With DFT-HSE06, we obtain for LaAu2Cd (#225) (remark: doubtful: it includes the strain energy of another functional's geometry) an E_f of -0.7 eV per atom. With r2SCAN+rVV10, we obtain for SnGe4O9 (#5) an E_f of -1.7 eV per atom. Calculations on LaHfPd2Ga2 (#164) with DFT-PBEsol yield an E_f of -0.8 eV per atom. Calculations on ordered Mg0.2Hg0.8S (#119) with MS-B86bl (remark: doubtful: it includes the strain energy of another functional's geometry) yield an E_f of -0.3 eV per atom. Calculations on Cd2HgSTe2 (#156) with DFT-r2SCAN yield an E_f of -0.5 eV per atom. Calculations on Na2HgTe2 (#139) with PET-OMAD-S (machine-learned potential) yield an E_f of -0.5 eV per atom. With BLYP+D3(BJ), we obtain for Sr3BPO3 (#194) (remark: doubtful: it includes the strain energy of another functional's geometry) an E_f of -2.7 eV per atom. Calculations on ordered VSe0.25S1.75 (#160) with rVV10 yield an E_f of -0.9 eV per atom. Calculations on NbAsP (C2/m) with revTPSS (remark: doubtful: it includes the strain energy of another functional's geometry) yield an E_f of -0.7 eV per atom. Calculations on ordered Ru5Si0.5Ge0.5 (#12) with PET-OMat-S (machine-learned potential) yield an E_f of 0.0 eV per atom. Calculations on MgCdS2 (R3m) with PET-OMAD-S (machine-learned potential) yield an E_f of -1.0 eV per atom. Calculations on SrPdPt2O6 (#65) with DFT-r2SCAN yield an E_f of -1.2 eV per atom. With DFT-r2SCAN, we obtain for BiInTe2 (#166) an E_f of -0.3 eV per atom. With DFT-HSE06, we obtain for K2CuBr (#63) an E_f of -0.8 eV per atom. With DFT (LDA), we obtain for Li2AgAuTiS4 (#23) an E_f of -1.0 eV per atom. Calculations on Hf3ZrC2N2 (P4mm) with DFT-HSE06 yield an E_f of -1.5 eV per atom. With DFT (LDA), we obtain for Ba3BSbO3 (P63/mmc) (remark: doubtful: it includes the strain energy of another functional's geometry) an E_f of -2.5 eV per atom. With DFT-r2SCAN, we obtain for Sc2TiRh3 (#123) an E_f of -1.0 eV per atom. With r2SCAN+rVV10, we obtain for SrMnF6 (#166) an E_f of -3.4 eV per atom. Calculations on ScZrRuRh (#216) with DFT-PBEsol yield an E_f of -0.8 eV per atom. Calculations on Mg2Ti4CN (#164) with MACE-MPA-0 (machine-learned potential) yield an E_f of -0.7 eV per atom. Calculations on Mg3BiClI2 (#6) with DFT-r2SCAN yield an E_f of -1.0 eV per atom. With r2SCAN+rVV10, we obtain for SrGe2Br6 (#12) an E_f of -1.3 eV per atom. Calculations on PtGaAl2 (#63) with r2SCAN+rVV10 yield an E_f of -0.6 eV per atom.